Calculated properties

We ran PET-OMat-S (machine-learned potential) on the L11 PtCo (10-10) surface (R-3m) (3.8 Å film) and found that its surface energy per unit area is 1.92 J m⁻².

When the Al2NiTa (100) surface (I-4m2) (5.6 Å film) is calculated with EAM (force field), the surface energy per unit area is 1.29 J m⁻².